Calculated properties

Formula  Symmetry  System  Theory  F–Cd nearest-neighbour bond length for charge +1 [angstrom]  Fluorine displacement from the lattice site in the +1 charge state [angstrom]
wurtzite CdSe  P63mc  F on Se's site  DD-RSH-CAM  2.35  0.56